DFT results

compound; case; method; remark; result
V_O + S near the interface of a-Al2O3 on a-In3GaZn2O8; a-In3GaZn2O8 side of interface 1, d = 0.4 Å; DFT (r2SCAN); "one site in one model; a lower structure may be missing; the passivant doesn't stay bonded at the defect; includes a wider rearrangement of the stack; an unsure charge correction; not checked against measurements"; "passivation reaction energy (negative if exothermic) exchanging atoms with orthorhombic S8 (Fermi level at mid-gap of amorphous In3GaZn2O8) 0.30 eV; passivation reaction energy (negative if exothermic) from H2S, releasing H2, Fermi level at mid-gap of amorphous In3GaZn2O8 0.58 eV"
gas-phase GeH homolysis to Ge and H; -; B2GP-PLYP-D3(BJ)//ωB97X-D3(BJ); "not checked against measurements; an atom's spin-orbit lowering may be too small"; 0 K bond dissociation energy 2.74 eV
wurtzite Al0.75Sc0.25N co-doped with Mg (8.33% of cation sites) and Zr (8.33% of cation sites); σ = 0, single SQS configuration, Al28Sc12Zr4Mg4N48; hybrid DFT (HSE06); this method missed its lab check; calculated electronic band gap (counting any defect levels) 3.50 eV
near-surface diffusion of atomic C into the Ir(111) slab; 1.7 C atoms/nm², from the lowest-energy site within 2.15 Å below the surface to the lowest-energy site at a depth of 2.15–4.3 Å; r2SCAN+rVV10 on rescaled rev-vdW-DF2 geometries; -; overall classical barrier height (ZPE excluded) 3.08 eV